First-principles data

At the r2SCAN level, an O atom (bonded to 1 Ga and 2 Zn at 1.83 to 2.02 Å) in InGaZnO4 (amorphous, low density, 4.75 g/cm³) (quenched sample no. 5, free of defects) (remark: such values missed their lab check; a learned potential made the glass) shows a NQCC C_Q for ¹⁷O of 5.25 MHz and an asymmetry parameter of the nuclear quadrupole interaction of 0.39.